DFT results

Compound; Symmetry; System; Functional; Remark; Result
orthorhombic Sr4PS2; Cmcm; -; r²SCAN+rVV10; -; number of interstitial electrons per formula unit 0.31
K3LaY2Se6; C2/m; -; r²SCAN+rVV10 shifted to the HSE06 gap; -; "optical absorption edge at 1 μm⁻¹ (direct transitions only) 3.44 eV; calculated absorption edge offset above Eg 0.59 eV; optical absorption edge at 10 μm⁻¹ (direct transitions only) 3.60 eV; direct-transition absorption coefficient α(589 nm) 0.00 per μm; theoretical maximum power conversion efficiency of a 0.5 μm thick solar cell from direct absorption 1.4 %"
cubic Fr3ZnF6; Fm-3m; -; r²SCAN; -; "closest Zn–F contact distance 1.95 Å; closest Fr–F contact distance 2.81 Å"
cubic RbPaS3; Pm-3m; -; r²SCAN+rVV10; -; "closest Pa–S contact distance 2.62 Å; closest Rb–S contact distance 3.70 Å"
rhombohedral Ba6Ca7; R-3m; -; r²SCAN; -; density of states at the Fermi level 0.70 per eV per atom
orthorhombic FeRh5Ga6; Immm; -; r²SCAN; -; "iron electric field gradient (Vzz) -1.46 ×10²¹ V/m²; electric field gradient asymmetry η at the iron nucleus 0.29"
orthorhombic Ca2Ag5Al4; Fmmm; -; r²SCAN; -; "real part of the dielectric constant at a wavelength of 633 nm -9.1; absorptive part ε2 of the complex permittivity for 633 nm light 12"
orthorhombic Rb3TlTe4; Immm; -; HSE06; -; calculated Eg 0.58 eV
CsK3Na2Sb2; P3m1; 121Sb Mössbauer spectrum; r²SCAN+rVV10; -; mean IS (vs. InSb) 1.05 mm/s
orthorhombic Pd4SnB; Cmc21; 119Sn Mössbauer spectroscopy; r²SCAN; -; "chemical isomer shift of tin relative to SnO2 or CaSnO3 1.62 mm/s; QS(Sn) -1.39 mm/s; tin electric field gradient (Vzz) 16.7 ×10²¹ V/m²; electric field gradient asymmetry η at the tin nucleus 0.16"
Sc3CNS; P-3m1; -; r²SCAN; metallic, and in good metals electrons carry most of the heat; "Pugh ratio (K/G) 1.54; vl 8.48 km/s; S-wave velocity VS 5.00 km/s; Debye sound velocity vD 5.55 km/s; Debye temperature TD 686 K; minimum lattice thermal conductivity 1.8 W/m·K"
monoclinic Bi3SbTe2; C2/c; -; r²SCAN+rVV10; -; heat of formation -0.05 eV/atom
orthorhombic Ba3InGe; Fmmm; -; r²SCAN; -; "per-atom electron population of the occupied Ba(5p) states 6.0; occupied Ba 5p band center relative to the Fermi level -14.16 eV; per-atom electron population of the occupied In(5s) states 1.5; occupied In 5s band center relative to the Fermi level -5.01 eV; per-atom electron population of the occupied In(5p) states 3.0; occupied In 5p band center relative to the Fermi level -1.06 eV"
tetragonal Ca2MgIr3Si4; P-4m2; -; r²SCAN; -; "per-atom electron population of the occupied Ir(5d) states 8.3; occupied Ir 5d band center relative to the Fermi level -3.24 eV; per-atom electron population of the occupied Si(3p) states 3.1; occupied Si 3p band center relative to the Fermi level -3.64 eV"
monoclinic Sr3PoO6; P21/c; -; r²SCAN; -; "electron effective mass along b 0.74 m_0; electron effective mass at 13° from the c axis 0.94 m_0; mn* at 13° to the bc-plane normal 0.97 m_0"
BaCu6Si2; P4/mmm; -; r²SCAN; -; "Im ε_inter at ħω = 3 eV 6.1; Im ε_inter at ħω = 5 eV 6.2"
TiMnCo; Imma; -; r²SCAN; -; cell volume per atom 13.5 A^3/atom
tetragonal AgMn2InS4; I-42m; -; r²SCAN; -; "pressure derivative of the band gap 28.0 meV/GPa; calculated volume deformation potential of the band gap aV -1.68 eV; calculated V(∂Eg^dir/∂V) -1.68 eV; logarithmic derivative of the magnetic moment with respect to volume 0.22; modulus of hydrostatic compression 60.0 GPa"
trigonal BaCd2SbAs; P3m1; -; r²SCAN+rVV10; -; "real part of the dielectric constant at a wavelength of 633 nm 19; absorptive part ε2 of the complex permittivity for 633 nm light 7.8"
trigonal Ni6GaAl2; P-3m1; -; r²SCAN; -; "per-atom electron population of the occupied Ni(3d) states 8.9; occupied Ni 3d band center relative to the Fermi level -2.00 eV; per-atom electron population of the occupied Ga(4s) states 1.1; occupied Ga 4s band center relative to the Fermi level -7.96 eV; per-atom electron population of the occupied Ga(4p) states 2.5; occupied Ga 4p band center relative to the Fermi level -4.82 eV"
Ca4AuBi2; R-3m; -; r²SCAN+rVV10; -; calculated E_gap with SO coupling 0.00 eV
orthorhombic Li5Au6Sn; Immm; -; r²SCAN; -; "hyperbolic spectral bandwidth Δ(ħω) 0.00 eV; mean interband ε″ (800–2500 nm) 56"
BaZn3In2O7; P63mc; -; r²SCAN; -; "closest Zn–O contact distance 1.93 Å; closest In–O contact distance 2.04 Å; closest Ba–O contact distance 2.85 Å"
tetragonal Ta2Ru5SnB2; P4/mbm; -; r²SCAN; -; "average partial charge on tantalum by Bader partitioning 1.45 e; average partial charge on ruthenium by Bader partitioning -0.60 e; average partial charge on tin by Bader partitioning 0.56 e; average partial charge on boron by Bader partitioning -0.24 e"